Simulation summary

- Mo3TaS6Se2 (P3m1), -4.5% biaxial strain parallel to (0001), zero out-of-plane strain: PBE+D3(BJ) density of states within about 0.4 eV of the Fermi level 0.200 states/eV per atom, energy relative to the unstrained cell 67.46 meV/atom, mean in-plane stress, positive in tension -14.24 GPa